{"compound": "GaInB₂As₄", "space_group": "P4/mmm", "method": "PBEsol", "remark": "doubtful", "N(E) within ~0.2 eV of EF [states/eV per atom]": 0.486}
{"compound": "KLaTi2O6", "space_group": "Fm-3m", "method": "r2SCAN", "volume [Å^3/atom]": 11.9}
{"compound": "Sm₆CoNiSn", "space_group": "Immm", "method": "PBE", "length of lattice vector a [Å]": 9.406, "lattice parameter b [Å]": 9.929, "cell length c [Å]": 10.39}
{"compound": "RuCo₂NiSi₈", "space_group": "R3m", "method": "PBE", "E_form [eV atom⁻¹]": -0.40}